Calculated properties

the (41-53) twin boundary in WC-type TaN by LAK + Landauer transport (remark: the same calculation in r2SCAN missed its lab check on pure metals' clean boundaries; a lower structure may exist; sensitive to the cell, as the crystal has few channels) => specific resistance 54.4 fΩ m², mean electron reflection probability 59.2 %, Landauer conductance per area 0.01088 ×10¹⁵ S/m²